* α-cristobalite SiO2(101) with a single-silanol density of 4.9 nm⁻², reaction Y-O-H* + ZrCl4 → Y-O-ZrCl3* + HCl (next cycle's ligand exchange; following O-H* + YCp3 → O-Y(C5H5)2* + CpH and then O-Y(C5H5)2* + H2O → O-Y(C5H5)(OH)* + CpH and then O-Y(C5H5)(OH)* + H2O → O-Y(OH)2* + CpH; the grafted Y is bonded to three O and one OH of the surface), 1.63 nm² cell: transition-state theory on rev-vdW-DF2//r2SCAN+rVV10 (remark: r2SCAN+rVV10 missed its lab check on barriers; a surface group had already gained or lost an atom, unlike in the equation; the products lie above the transition state; the starting fragment isn't quite the equation's) log10 k for the surface reaction of the adsorbed reactant (k in s⁻¹, 100 °C) -0.9, log10 k for the surface reaction of the adsorbed reactant (k in s⁻¹, 200 °C) 1.9, log10 k for the surface reaction of the adsorbed reactant (k in s⁻¹, 300 °C) 3.7, log10 k for the surface reaction of the adsorbed reactant (k in s⁻¹, 400 °C) 5.0
* NH2- and H-passivated Si(100)-2×1 with one of each per dimer, lined up on opposite sides of the dimer row, reaction N-H* + Sn(NMe2)4 → N-Sn(NMe2)3* + HNMe2 (first ligand exchange), 1.18 nm² cell: transition-state theory on HSE06-D3(BJ)//r2SCAN+rVV10 with a ωB97M-V cluster correction (remark: r2SCAN+rVV10 missed its lab check on barriers) log10 k for the surface reaction of the adsorbed reactant (k in s⁻¹, 100 °C) 4.5, log10 k for the surface reaction of the adsorbed reactant (k in s⁻¹, 200 °C) 6.1, log10 k for the surface reaction of the adsorbed reactant (k in s⁻¹, 300 °C) 7.2, log10 k for the surface reaction of the adsorbed reactant (k in s⁻¹, 400 °C) 8.0